Calculated properties

Formula & Case & Method & Remark & Result \\
\hline
amorphous gallium-zinc oxide (1:1 Ga:Zn) & Zn atom (bonded to 4 O; 3.76 Å from the defect) at interstitial H (charge -1; as H on metal; nearest metals Zn at 1.6 Å, Zn at 2.0 Å, Zn at 3.2 Å, Ga at 3.2 Å and Zn at 3.5 Å) & HSE06 on r2SCAN geometries & such values missed their lab check; a learned potential made the glass; usually not the lowest form at this charge & quadrupole coupling C_Q of ⁶⁷Zn 21.0 MHz \\
gas-phase abstraction from the scandium complex Sc(N(CH3)2)3 by CH3, yielding Sc(CH3NCH2)(N(CH3)2)2 and CH4 & - & ωB97X-D3(BJ) & - & reaction entropy at 298 K and 1 bar 4.9 J/(mol K); zero-point contribution to the reaction enthalpy 5.7 kJ/mol \\